{"compound": "monoclinic YScO₃ (yttrium orthoscandate)", "space_group": "P2/m", "system": "under biaxial strain of +1% in the (001) plane", "method": "LDA", "calculated lowest direct bandgap [eV]": 3.841}